clean (0001) facet of Ru, reaction CoCp(CO)2 → C7H4CoO2* + H* (by C-H scission; CoCp(CO)2 = dicarbonyl(cyclopentadienyl)cobalt) at a full inhibitor layer of acetic acid (bound by AcOH → C2H3O2* + ½ H2; 7.6 per nm²), 1.57 nm² cell; optB88-vdW//r2SCAN+rVV10 (remark: not checked against measurements; a structure isn't fully relaxed; a surface atom is drawn up, over an unknown barrier; from a constrained structure, not a true saddle; the inhibitors move aside, over an unknown barrier); transition-state level, with the zero of energy at the separated reactants: 5.51 eV; activation barrier relative to the adsorbed state: 6.08 eV; transition-state energy difference between the inhibited and uninhibited surfaces (inhibited − uninhibited, each at its best site): 7.93 eV
a-Al$_2$O$_3$ (7.2 OH/nm²), reaction O-H* + Si(nPr)Cl3 → O-Si(nPr)Cl2* + HCl (Si(nPr)Cl3 = trichloro(propyl)silane), 1.11 nm² cell; r2SCAN+rVV10 (remark: this method missed its lab check on barriers; a lower path may exist; an adduct forms first, over the path's highest saddle; one patch of a glass that a learned potential made; other bonds change too; the slab has a lower form); transition-state energy (relative to the separated reactants, after an earlier step): -0.78 eV
bare Cu(111), reaction Ru(tmm)(CO)3 → Ru(tmm)(CO)2* + CO* (Ru(tmm)(CO)3 = tricarbonyl(trimethylenemethane)ruthenium) at a full inhibitor layer of 1,3-diisopropylimidazol-2-ylidene (bound by IiPr → IiPr*; 1.3 per nm²), less one molecule per cell,, 1.48 nm² cell; rev-vdW-DF2//r2SCAN+rVV10 (remark: not checked against measurements); transition-state level, with the zero of energy at the separated reactants: -0.19 eV; activation barrier relative to the adsorbed state: 0.31 eV; transition-state energy difference between the inhibited and uninhibited surfaces (inhibited − uninhibited, each at its best site): -0.14 eV; adsorbed-product state energy with respect to the isolated reactants: -1.21 eV
a-SiO$_2$ (4.1 OH/nm²), reaction O-H* + HfCl4 → O-HfCl3* + HCl at a full inhibitor layer of benzoic acid (bound by PhCOOH + OH* → C7H5O2* + H2O; 3.4 per nm²), less one molecule per cell,, 1.45 nm² cell; r2SCAN+rVV10 (remark: not checked against measurements; one patch of a glass that a learned potential made; the slab has a lower form); transition-state level, with the zero of energy at the separated reactants: -0.50 eV; activation barrier relative to the adsorbed state: 1.11 eV; transition-state energy difference between the inhibited and uninhibited surfaces (inhibited − uninhibited, each at its best site): 0.23 eV; adsorbed-product state energy with respect to the isolated reactants: -0.51 eV; ΔE$_{rxn}$ (separated reactants → separated products): -0.67 eV
TiN(111) with a full monolayer of O at the next-layer N lattice sites and 1/3 ML H bonded to O, reaction Ru(PhEt)(Et-chd) → Ru(PhEt)* + Et-chd (with further changes of bonds; Ru(PhEt)(Et-chd) = (1-ethyl-1,4-cyclohexadiene)(ethylbenzene)ruthenium), 0.93 nm² cell; RPBE//r2SCAN+rVV10 (remark: r2SCAN+rVV10 missed its lab check on barriers; from a constrained structure, not a true saddle); transition-state level, with the zero of energy at the separated reactants: 1.43 eV
a-HfO$_2$ (6.7 OH/nm²), reaction [C6H5FN]* + HfCl4 → Cl* + [C6H5FN]HfCl3 at a full inhibitor layer of FC6H4NH2 (bound by FC6H4NH2 + OH* → C6H5NF* + H2O; 3.3 per nm²), 1.19 nm² cell; optB88-vdW//r2SCAN+rVV10 (remark: not checked against measurements; from a constrained structure, not a true saddle; one patch of a glass that a learned potential made; the constraint may raise the top); transition-state level, with the zero of energy at the separated reactants: -0.22 eV; activation barrier relative to the adsorbed state: 0.61 eV
bare W(110), reaction [C4H9S]* + HfCl4 → Cl* + [C4H9S]HfCl3* at a full inhibitor layer of butanethiol (bound by BuSH → C4H9S* + ½ H2; 6.1 per nm²), less one molecule per cell,, 1.48 nm² cell; rev-vdW-DF2//r2SCAN+rVV10 (remark: not checked against measurements; the reference layer relaxed to a lower form; the top may be a constrained point on the way into the layer); transition-state level, with the zero of energy at the separated reactants: 0.39 eV